Computed values

ZrSnS3Se (space group P3m1), neutral Se vacancy, 24-atom cell | PBE+D3(BJ) (remark: doubtful: the moment doesn't fit the electron count, so bands are partly filled on this k-mesh) | net μ_spin per cell 1.653 μ_B | largest local spin magnetic moment μ_spin 0.243 μ_B
SnMg2SiN4 (space group I-4), Ga_{Sn}, 1 in 4 | GGA-PBEsol | net μ_spin per cell 0.935 μ_B | largest local spin magnetic moment μ_spin 0.102 μ_B
CeCu2Ge2 (cerium copper germanide) (space group I4/mmm), Si_{Ge}, 1 in 10 | GGA-PBE | net μ_spin per cell 3.084 μ_B | largest local spin magnetic moment μ_spin 0.597 μ_B
Ga2In4P3As3 (space group P1), neutral V_{In} (site 4 of 4), 24-atom cell | GGA-PBE (remark: doubtful: the moment doesn't fit the electron count, so bands are partly filled on this k-mesh) | net μ_spin per cell 0.525 μ_B | largest local spin magnetic moment μ_spin 0.114 μ_B
thortveitite-type magnesium diarsenate, P_{O} (site 2 of 3), 14.3% P | r²SCAN | net μ_spin per cell 1.005 μ_B | largest local spin magnetic moment μ_spin 0.349 μ_B
lead zirconate titanate 50/50 (space group P4mm), neutral V_{O} (next to 1 Ti), 30-atom cell | GGA-PBE (remark: doubtful) | net μ_spin per cell 0.118 μ_B | largest local spin magnetic moment μ_spin 0.037 μ_B
Ge3Sn3N8 (space group Pm), Al substituting for Ge (site 1 of 3), 1 in 6 | r²SCAN (remark: doubtful: the cell isn't fully relaxed) | net μ_spin per cell 0.632 μ_B | largest local spin magnetic moment μ_spin 0.288 μ_B
Sc4In3N7 (scandium indium nitride) (space group C2/m), neutral V_{In} (site 2 of 2), 42-atom cell | r²SCAN (remark: doubtful: the moment doesn't fit the electron count, so bands are partly filled on this k-mesh) | net μ_spin per cell 2.374 μ_B | largest local spin magnetic moment μ_spin 0.281 μ_B
SnSi3 (space group R3m), P substituting for Si (next to 4 Si), 1 in 21 | HSE (remark: doubtful) | net μ_spin per cell 1 μ_B
WZ aluminium arsenide, neutral H_{i}, 36-atom cell | MS2 (remark: doubtful) | net μ_spin per cell 0.270 μ_B | largest local spin magnetic moment μ_spin 0.023 μ_B
GaAl4As5 (gallium aluminum arsenide) (space group Imm2), neutral V_{As} (next to 4 Al), 30-atom cell | PBE+D4 (remark: doubtful: the moment doesn't fit the electron count, so bands are partly filled on this k-mesh) | net μ_spin per cell 0.889 μ_B | largest local spin magnetic moment μ_spin 0.231 μ_B
Ba2ZrSnO6 (barium zirconium tin oxide) (space group P4/mmm), N_{O} (next to 2 Sn), 8.33% N | HSE | net μ_spin per cell 1 μ_B | largest local spin magnetic moment μ_spin 0.581 μ_B
PbTiO3 (space group P-1), Sb substituting for Pb, 1 in 8 | GGA-PBE (remark: doubtful) | net μ_spin per cell 0.332 μ_B | largest local spin magnetic moment μ_spin 0.066 μ_B
YInGa2N4 (yttrium indium gallium nitride) (space group I-4), Ca_{Y}, 1 in 4 | AM05 | net μ_spin per cell 0.998 μ_B | largest local spin magnetic moment μ_spin 0.153 μ_B
SnGeO4 (space group Cmmm), neutral V_{Ge}, 24-atom cell | DFT-LDA | net μ_spin per cell 3.974 μ_B | largest local spin magnetic moment μ_spin 0.343 μ_B
ZrHfGe2O8 (space group I-4), Sb_{Ge} (site 2 of 2), 1 in 4 | GGA-PBEsol | net μ_spin per cell 0.961 μ_B | largest local spin magnetic moment μ_spin 0.243 μ_B
yttrium oxide iodide, Cl_{O} in a sheet, 1 in 8 | GGA-PBEsol (remark: doubtful) | net μ_spin per cell 1 μ_B
GeBiSbSe4, Mg substituting for Sb in a sheet, 1 in 4 | GGA-PBEsol (remark: doubtful) | net μ_spin per cell 0.340 μ_B | largest local spin magnetic moment μ_spin 0.025 μ_B
GaAlP2 (gallium aluminum phosphide) (space group P-4m2), neutral V_{Ga}, 32-atom cell | GGA-PBE (remark: doubtful: the moment doesn't fit the electron count, so bands are partly filled on this k-mesh) | net μ_spin per cell 1.889 μ_B | largest local spin magnetic moment μ_spin 0.372 μ_B
YScAl4N6 (space group Cm), neutral Al vacancy (site 2 of 2), 36-atom cell | RPBE | net μ_spin per cell 3 μ_B | largest local spin magnetic moment μ_spin 0.453 μ_B
Na4AgCl5 (sodium silver chloride) (space group C2/m), Se_{Cl} (site 3 of 3), 1 in 15 | GGA-PBE | net μ_spin per cell 0.999 μ_B | largest local spin magnetic moment μ_spin 0.223 μ_B
WMoSe4 (tungsten molybdenum selenide) (space group P-3m1), Br_{Se} (site 2 of 4), 1 in 24 | PBE+D3(BJ) (remark: doubtful) | net μ_spin per cell 0.250 μ_B | largest local spin magnetic moment μ_spin 0.068 μ_B
intermetallic Co2CuAg (space group P-6m2), Au_{Co} (next to 6 Co and 6 Cu), 25% Au | GGA-PBEsol (remark: doubtful) | net μ_spin per cell 4.885 μ_B
strontium hydride bromide (space group P4/nmm), S_{Br}, 1 in 16 | GGA-PBE | net μ_spin per cell 1 μ_B | largest local spin magnetic moment μ_spin 0.522 μ_B
HfSnS4 (hafnium tin sulfide) (space group P3m1), As_{S} (site 4 of 4), 6.25% As | GGA-PBEsol (remark: doubtful) | net μ_spin per cell 0.374 μ_B | largest local spin magnetic moment μ_spin 0.196 μ_B
LuGa2AlO6 (lutetium gallium aluminum oxide) (space group R3), Mg_{Al}, 1 in 4 | GGA-PBEsol | net μ_spin per cell 1 μ_B | largest local spin magnetic moment μ_spin 0.071 μ_B
potassium metaniobate (space group Amm2), neutral V_{K}, 30-atom cell | BLYP (remark: doubtful) | net μ_spin per cell 0.330 μ_B | largest local spin magnetic moment μ_spin 0.030 μ_B
thortveitite (Sc2Si2O7) (space group C2/m), neutral Sc vacancy, 33-atom cell | r2SCAN+rVV10 | net μ_spin per cell 3 μ_B | largest local spin magnetic moment μ_spin 0.463 μ_B
CdZnO2 (cadmium zinc oxide) (space group P-4m2), neutral V_{Cd}, under -2.4% of biaxial strain in the (001) plane (on the ordered crystal's own axes), 32-atom cell | GGA-PBE (remark: doubtful: the moment doesn't fit the electron count, so bands are partly filled on this k-mesh) | net μ_spin per cell 1.736 μ_B | largest local spin magnetic moment μ_spin 0.273 μ_B
zinc blende SiGe (space group F-43m), neutral V_{Ge}, 54-atom cell | r2SCAN+rVV10 (remark: doubtful) | net μ_spin per cell 0.238 μ_B | largest local spin magnetic moment μ_spin 0.018 μ_B
SrSiN2 (space group P21/c), neutral V_{N} (3-fold site), 32-atom cell | GGA-PBEsol | net μ_spin per cell 0.999 μ_B | largest local spin magnetic moment μ_spin 0.049 μ_B
In3GaO6 (indium gallium oxide) (space group R3), neutral V_{In} (site 1 of 3), 40-atom cell | GGA-PBE | net μ_spin per cell 3 μ_B | largest local spin magnetic moment μ_spin 0.429 μ_B